DFT results

r²SCAN gives an O vacancy with added N near the interface of amorphous HfO2 on amorphous SiO2 (1.2 Å into the amorphous HfO2 from interface 1) (remark: one site in one model; a metastable level in HSE06; a nearby site is lower; a lower state of another sort isn't counted; includes a wider rearrangement of the stack; an unsure charge correction; the same calculation in HSE06 missed its lab check) a +4/+3 CTL referenced to the VBM of amorphous HfO₂ of 0.73 eV.
HSE06 gives O-vacancy defect near the interface of an amorphous HfO₂ film on amorphous Al₂O₃ (1.9 Å deep in the a-Al₂O₃ layer measured from interface 1, bonded to 3 Al) (remark: one site in one model; a metastable level; not converged with the cell's size; a lower structure may be missing; this method missed its lab check) a +2/+1 CTL referenced to the VBM of amorphous HfO₂ of 4.32 eV, a CTL (+2/+1) depth below the a-HfO₂ CBM of 1.24 eV, a +2/+1 CTL referenced to the VBM of amorphous Al₂O₃ of 4.39 eV and a CTL (+2/+1) depth below the a-Al₂O₃ CBM of 1.04 eV.